Crystal  Symmetry  Method  Crystal density [g/cm3]  a [Å]
KYHf2O6  I-42m  PBEsol  7.421  5.592